Calculated properties

Sn4S7O in P1 by GGA-PBEsol (remark: doubtful: the result may have an error that comes from the set-up or the analysis) => average first-shell bond length around the Sn site 2.327 Å